crystal  space group  method  reflectance (450 nm) [%]  reflectance (550 nm) [%]  reflectance (633 nm) [%]  reflectance (650 nm) [%]
SrMgAg2Au4  R-3m  r2SCAN  63  74  75  75
monoclinic BiSn4Te2Se  P2/m, no. 10  r2SCAN+rVV10  74  73  75  75
tetragonal HfRh2Au  P4/mmm, no. 123  r2SCAN  60  56  52  51
tetragonal Ta4MoC4  I4/m, no. 87  r2SCAN  50  53  55  55